First-principles data

cubic ZnGa$_{2}$O$_{4}$ (100) covered by cubic SrZrO$_{3}$ (100) by r2SCAN+rVV10 => work of separation W$_{sep}$ 2.06 J m⁻², shortest distance across the interface 1.88 angstrom, interface dipole potential step ΔV -2.17 eV
orthorhombic ScAlN$_{2}$ (100) [wurtzite (11-20)] covered by tetragonal Ba$_{2}$TiSi$_{2}$O$_{8}$ (110) by r2SCAN+rVV10 => work of separation W$_{sep}$ 1.69 J m⁻², shortest distance across the interface 1.85 angstrom, interface dipole potential step ΔV 1.84 eV
tetragonal Si$_{3}$Ge (112) [diamond structure (110)] covered by cubic La$_{2}$O$_{3}$ (110) by r2SCAN+rVV10 => work of separation W$_{sep}$ 1.91 J m⁻², shortest distance across the interface 1.70 angstrom, interface dipole potential step ΔV -3.73 eV
WC-type MoP (10-10) covered by tetragonal Fe$_{2}$B (001) by r2SCAN+rVV10 => work of separation W$_{sep}$ 4.46 J m⁻², shortest distance across the interface 2.23 angstrom, contact potential V$_{c}$ -0.621 eV
hexagonal WSe$_{2}$ (0001) covered by orthorhombic SrCO$_{3}$ (001) by r2SCAN+rVV10 => work of separation W$_{sep}$ 0.315 J m⁻², shortest distance across the interface 3.11 angstrom, interface dipole potential step ΔV -0.309 eV
tetragonal PtS (101) covered by pyrochlore Bi$_{2}$Ir$_{2}$O$_{7}$ (100) by r2SCAN+rVV10 (remark: this method failed a lab check: work of separation) => work of separation W$_{sep}$ 1.19 J m⁻²
cubic YIr$_{2}$ (111) covered by hexagonal Ti$_{2}$InN (0001) by r2SCAN+rVV10 => work of separation W$_{sep}$ 4.23 J m⁻², shortest distance across the interface 2.58 angstrom, contact potential V$_{c}$ 1.35 eV
R32 Ni3S2(10-11) on Pnma ThS2(100) by r2SCAN+rVV10 (remark: this method failed a lab check: work of separation) => work of separation W$_{sep}$ 1.01 J m⁻²